Task: estimate the MACE-MPA-0 (machine-learned potential) result for Ga4BP4Sb (R3m).
Answer: single-crystal elastic constant C44 31.47 GPa, VRH Poisson's ratio 0.325, estimated Vickers hardness (empirical correlation) 4.481 GPa, isotropic aggregate VP 5.123 km/s, isotropic aggregate VS 2.610 km/s and Debye temperature from elastic wave velocities 318.6 K

Task: estimate the r²SCAN result for In4B3P6Sb (R3m).
Answer: single-crystal elastic constant C44 39.43 GPa, VRH Poisson's ratio 0.284, estimated Vickers hardness (empirical correlation) 6.169 GPa, isotropic aggregate VP 5.418 km/s, isotropic aggregate VS 2.975 km/s and Debye temperature from elastic wave velocities 360.5 K

Q: What does MACE-MPA-0 (machine-learned potential) give for VCr5Sn2 (P-4m2)?
A: The single-crystal elastic constant C44 is 18.95 GPa, the VRH Poisson's ratio is 0.398, the isotropic aggregate VP is 4.852 km/s, the isotropic aggregate VS is 1.998 km/s and the Debye temperature from elastic wave velocities is 278.9 K.

Task: estimate the PET-MAD-S 1.6 (machine-learned potential) result for GaAl4N4As (I-4m2).
Answer: single-crystal elastic constant C44 109.8 GPa, VRH Poisson's ratio 0.283, estimated Vickers hardness (empirical correlation) 12.41 GPa, isotropic aggregate VP 8.140 km/s, isotropic aggregate VS 4.476 km/s and Debye temperature from elastic wave velocities 640.2 K

Task: estimate the SevenNet-0 (machine-learned potential) result for ZnPr2Si (P4/mmm).
Answer: single-crystal elastic constant C44 23.08 GPa, VRH Poisson's ratio 0.362, isotropic aggregate VP 3.454 km/s, isotropic aggregate VS 1.605 km/s and Debye temperature from elastic wave velocities 184.1 K

Task: estimate the PBEsol result for InScSe2 (P-3m1) (on the lattice of ScInTe2).
Answer: single-crystal elastic constant C44 6.27 GPa, VRH Poisson's ratio 0.237, isotropic aggregate VP 2.838 km/s, isotropic aggregate VS 1.665 km/s and Debye temperature from elastic wave velocities 177.6 K

Task: estimate the PET-OMat-S (machine-learned potential) result for KRuF6 (R-3).
Answer: single-crystal elastic constant C44 5.99 GPa, VRH Poisson's ratio 0.328, isotropic aggregate VP 2.668 km/s, isotropic aggregate VS 1.350 km/s and Debye temperature from elastic wave velocities 178.8 K

Q: What does EAM (force field) give for TaW6Al (P4/mmm)?
A: The single-crystal elastic constant C44 is 119.2 GPa, the VRH Poisson's ratio is 0.294, the isotropic aggregate VP is 4.805 km/s, the isotropic aggregate VS is 2.593 km/s and the Debye temperature from elastic wave velocities is 338.7 K.